Compound & Case & Method & Remark & ΔE$_{ads}$ (negative means binding) [eV] \\
\hline
Ru(acac)3 adsorbed on amorphous HfO2 with 6.7 OH per nm² & coverage 0.42 per nm², intact & RPBE-D3//r2SCAN+rVV10 & not checked against measurements; partly dissociated, with a bond stretched by over 18%; one small patch, and a learned potential made the glass & -1.34 \\